DFT (r2SCAN) predicts that Zr₃Y₂Si₄ in P2₁/c has an E_form of -0.94 eV atom⁻¹.
DFT (r2SCAN) gives HfTiRuRh in F-43m a dip position in the reflection spectrum of 580 nm and a dip reflectivity R_dip of 42 %.
r²SCAN+U predicts that BaPuTi2O6 in P4/mmm has a mean net atomic charge of Ba from Bader analysis of 1.55 e, a mean net atomic charge of Pu from Bader analysis of 2.08 e, a mean net atomic charge of Ti from Bader analysis of 2.24 e and a mean net atomic charge of O from Bader analysis of -1.35 e.
r²SCAN+rVV10 gives C₁₀H₁₀Cl₂N₂ in P-1 a mean net atomic charge of C from Bader analysis of 0.25 e, a mean net atomic charge of H from Bader analysis of 0.05 e, a mean net atomic charge of N from Bader analysis of -1.30 e and a mean net atomic charge of Cl from Bader analysis of -0.24 e.
DFT (r2SCAN) gives FeWP in P2₁/m an average volume per atom of 11.9 Å³ per atom.
r²SCAN+rVV10 predicts that PtSr₂Cl₈ in C2/m has an energy above the convex hull of 79 meV/atom, an E_coh per atom of 3.71 eV atom⁻¹, a density of 3.43 g/cm³ and an E_form (SOC) of -1.854 eV atom⁻¹.
DFT (r2SCAN) predicts that Re₂Ba₆ON₆ in R-3 has a number of electrons outside the atoms per formula unit of 0.31.
r²SCAN+rVV10 predicts that ZrYSb in P4/nmm has an optical absorption per unit volume of a small spherical particle in water between 400 and 700 nm of 14 μm²/μm³ and an optical absorption per unit volume of a small spherical particle in water between 700 and 1350 nm of 7.5 μm²/μm³.
DFT (r2SCAN) predicts that Fr3RhH6 in Fm-3m has a rhodium electric field gradient (Vzz) of 0.00 ×10²¹ V/m², a hydrogen electric field gradient (Vzz) of 1.10 ×10²¹ V/m², an EFG asymmetry parameter η at the H site of 0.00, an unsigned quadrupole coupling constant (QCC) of H of 0.076 MHz and a maximum hydrogen nuclear quadrupole resonance (NQR) frequency of 0.057 MHz.
hybrid DFT (HSE06) gives Sr₅SiSb₂ in Pnma a computed band gap Eg of 0.93 eV.
r²SCAN+U gives Cu₃LaTl₂F₁₂ in P-1 a thallium electric field gradient (Vzz) of -7.30 ×10²¹ V/m², an EFG asymmetry parameter η at the Tl site of 0.03, a lanthanum electric field gradient (Vzz) of 8.72 ×10²¹ V/m², an EFG asymmetry parameter η at the La site of 0.95, an unsigned quadrupole coupling constant (QCC) of La of 43.4 MHz and a maximum lanthanum nuclear quadrupole resonance (NQR) frequency of 8.39 MHz.
DFT (r2SCAN) predicts that PdPt7Bi2As2 in I4/mmm has an ε2 at 0.5 eV excluding the intraband (Drude) term of 99, an ε2 at 0.75 eV excluding the intraband (Drude) term of 53, an ε2 at 1 eV excluding the intraband (Drude) term of 45, an ε2 at 1.25 eV excluding the intraband (Drude) term of 43, an ε2 at 1.5 eV excluding the intraband (Drude) term of 30 and an ε2 at 2 eV excluding the intraband (Drude) term of 20.
DFT (r2SCAN) gives YAg(SO4)2 in R-3 an average volume per atom of 12.9 Å³ per atom.
r²SCAN shifted to the HSE06 gap gives RbAmO₅C in P6₃/mmc a computed excess of the optical onset over the energy gap of 0.15 eV, a direct absorption edge (α = 10 μm⁻¹) of 2.59 eV, an α_direct at λ = 589 nm of 0.00 per μm and a η_max of an ideal 0.5 μm thick solar cell (direct transitions only) of 9.4 %.
DFT (r2SCAN) predicts that ZrSc in Cmcm has a ρλ along the worst axis of 18.3 ×10⁻¹⁶ Ω m².
DFT (r2SCAN) gives Zn₁₁FeSc in C2/m a maximum integrated spin magnetization within an atomic sphere of 2.63 μ_B.